{"compound": "monoclinic ZrO2", "space_group": "No. 14", "system": "(N_O + Nb_Zr) complex, charge -1, spin 1/2, on the O site with 4 Zr at a mean 2.21 Å, about C1 symmetry, nucleus: Zr with 7 O at 2.05 to 2.28 Å, 3.43 Å from the atom with the most spin", "method": "PBEsol on HSE06 geometries", "remark": "not checked against measurements", "quadrupole coupling eQVzz/h of ⁹¹Zr [MHz]": -20.6}
{"compound": "HfZrO4", "space_group": "No. 7", "system": "(C_O + La_Zr) complex, polar orthorhombic phase, Hf and Zr in alternate (001) planes, charge 0, spin 1/2, on the O site with 1 Hf and 2 Zr at a mean 2.11 Å, about C1 symmetry, nucleus: Zr with 7 O at 2.00 to 2.45 Å and 1 C at 2.18 Å, 2.18 Å from the atom with the most spin", "method": "r2SCAN on HSE06 geometries", "quadrupole coupling eQVzz/h of ⁹¹Zr [MHz]": 73.3, "net spin on the atom (in its Voronoi cell) [electrons]": 0.011}